Computed values

Sr₂Ti₃O₈ (#12), substitutional Nb impurity at the Ti site, 4h site at (0, 0.27, 0.5) by r2SCAN with HSE06 band edges (remark: further charges may be stable) => transition level above valence band (+1/0) 3.66 eV, transition level below conduction band (+1/0) 0.84 eV
SrCuTeF (#129), (102) face, terminated by CuF over Te, from the bulk band edges by hybrid DFT (HSE06) => electron affinity 1.7 eV
zinc-blende GaSb, migration of the S interstitial, q = 0 by RPA+ on HSE06's orbitals (remark: The final single points moved r2SCAN's barrier by -0.23 eV, so it depends on the k-points, or on which electronic state a run finds) => migration barrier (in all three dimensions) 0.82 eV
Cu2O (Pn-3m), interstitial H next to interstitial H by hybrid DFT (HSE06) => net spin moment (charge +1) 1 μB, net spin moment (charge 0) 0 μB
monoclinic ZrO₂ (#14), substitutional Ta impurity at the Zr site paired with a substitutional Si impurity at the Zr site by hybrid DFT (HSE06) => transition level above valence band (+2/+1) 0.57 eV, transition level below conduction band (+2/+1) 4.64 eV, transition level above valence band (+1/-1) 4.69 eV, transition level below conduction band (+1/-1) 0.52 eV
zinc-blende CdTe, substitutional Ga impurity at the Cd site paired with a substitutional As impurity at the Te site by DFT (r2SCAN) => binding energy (positive if they attract) (As_Te(-1) + Ga_Cd(+1) → As_Te–Ga_Cd(0)) 0.62 eV
ZrSe₂ (#187), layer: kind 2 of 3 by r2SCAN+rVV10 => exfoliation energy 16.7 meV/Å², exfoliation energy 67 meV/atom, exfoliation energy from a better stacking 17.8 meV/Å², layer ionisation energy 6.66 eV
HfS2 (P63/mmc), Al on Hf's site by DD-RSH-CAM => transition level above valence band (+1/-1) 0.61 eV, transition level below conduction band (+1/-1) 1.61 eV
AgAlSeS (#24), (110) face, terminated by Se over AgAl, from the bulk band edges by DFT (r2SCAN) => ionization energy 6.2 eV
BeCN₂ (#122), N self-interstitial by hybrid DFT (HSE06) => transition level above valence band (+1/0) 1.64 eV, transition level below conduction band (+1/0) 4.16 eV, transition level above valence band (0/-1) 1.98 eV, transition level below conduction band (0/-1) 3.83 eV, transition level above valence band (-1/-2) 4.33 eV, transition level below conduction band (-1/-2) 1.48 eV
ScTiFe₄ (#216), (100) face, terminated by a half-occupied layer of Sc over 2 Fe by DFT (r2SCAN) => work function 3.6 eV
HgZnTe₂ (#115), (100) face, terminated by a half-occupied layer of ZnTe over HgTe by r2SCAN+rVV10 => surface energy 0.4 J/m²